HSE06 on r2SCAN geometries gives AlN (P63mc) with Ge on 2.78% of the Al sites (1.3×10²¹ cm⁻³) (periodic array of neutral dopants, at the undoped r2SCAN lattice, no spin-orbit coupling) (remark: not checked against measurements) a mean energy of the majority-spin Ge p level in the conduction band (above the valence band edge) of 6.60 eV, a bottom of the majority-spin Ge p level in the conduction band (above the valence band edge) of 6.59 eV, a top of the majority-spin Ge p level in the conduction band (above the valence band edge) of 6.64 eV, a filling of the majority-spin Ge p level in the conduction band of 0.0 % and a share on Ge of the majority-spin Ge p level in the conduction band of 29 %.